We ran HSE06@PBE on GePbC2 in P-4m2 and found that its calculated direct gap Eg,dir is 1.170 eV.
When ZnMgTe2 in P-4m2 is calculated with PBE0, the calculated direct gap Eg,dir is 3.232 eV.